At the r²SCAN shifted to the HSE06 gap level, Pb(PF$_6$)Br (P1) shows an index of refraction at 589 nm almost perpendicular to the ab-plane of 1.60, a refractive index at 589 nm in a direction 8° from the a axis of 1.82 and an index of refraction at 589 nm for polarization perpendicular to the ac-plane of 1.89.